Calculated properties

free-standing ZrO<sub>2</sub> slab (parent phase: tetragonal P42/nmc, orientation: (100), cation layers: 8), hkl in the 3.6 × 3.6 × 5.2 Å cell setting, 1 NH<sub>3</sub>/37 Å² adsorbed on each face by r2SCAN+rVV10 (remark: not checked against measurements; it may have no barrier to the lower form; rough, as the bare film leaves this phase; only metastable) => energy change from the bare film (per NH3 taken up, negative if favorable) -0.783 eV